PBEsol run on CGe3 (space group #164) finished: N(E) within ~0.2 eV of EF = 0.127 states/eV per atom, Hill shear modulus = 47.69 GPa, Young's modulus (Voigt–Reuss–Hill average) = 119.5 GPa, stiffness matrix element C11 = 127.2 GPa, stiffness matrix element C12 = 49.79 GPa, stiffness matrix element C13 = 39.60 GPa
rMS-RPBEl run on pyrite-type MgTe2 (space group Pa-3) finished: formation energy per atom = -0.63 eV atom⁻¹